First-principles data

We ran PBEsol on orthorhombic BaTl2S2Se2 (Cccm) and found that its formation enthalpy is -0.75 eV atom⁻¹.
We ran HSE06+D3 on triclinic GaBr2I (P-1) (at p = 2 GPa) and found that its calculated smallest valence-to-conduction band gap at the same k-point is 3.784 eV.
We ran PBEsol on monoclinic Ta2RuCN2 (Pm) and found that its volume is 11.2 Å3/atom.
When MnRh (Pm-3m) (+2.4% biaxial strain in the (110) plane) is calculated with r2SCAN (remark: without LO-TO splitting), the top zone-centre optical mode is 235 cm^-1.
We ran MS2 on tetragonal BaHgGa2Al (I-4m2) (same cell size and shape as BaZnGa2Al) and found that its calculated band-gap energy is 0.00 eV.
We ran r2SCAN on tetragonal BaAg2Sn2 (I4/mmm) and found that its minimum optical phonon frequency ω_min at the Γ point (imaginary modes negative) is 16.64 cm^-1.
We ran PBEsol on ZrV2N3 (R32) (on the lattice of ZrNb2N3) and found that its calculated band-gap energy is 0.00 eV.
When orthorhombic Ir2RhAl3 (Cmmm) is calculated with TPSS, the calculated band-gap energy is 0.00 eV.
In the lab, NaN3 (R-3m) shows a = 3.64, c = 15.2 Å (F5_1 type) and a density of 1.846 g/cm³ (F5_1, trigonal). When rhombohedral NaN3 is calculated with HSE06, the a-axis lattice constant is 3.676 Å, the unit-cell parameter c is 15.25 Å, the volumetric mass density is 1.815 g/cm^3 and the average distance from each atom to its closest neighbor is 1.510 Å.
When Cd2Si2P3As (C2) is calculated with r2SCAN, the isotropic aggregate VS is 3.091 km s⁻¹ and the Debye temperature from elastic wave velocities is 366.8 K.
When orthorhombic TaPt (Cmcm) ((010) plane strained biaxially by +3%, remaining dimensions unchanged) is calculated with PET-OMAD-S (machine-learned potential), the minimum optical phonon frequency ω_min at the Γ point (imaginary modes negative) is 70.97 cm^-1.
We ran r2SCAN on monoclinic Sr2N2Cl (C2/c) ((001)-plane biaxial strain: -2%) and found that its largest N–ligand distance in the first coordination shell is 1.312 Å and its strain component in the direction normal to (001) is 1.276 %.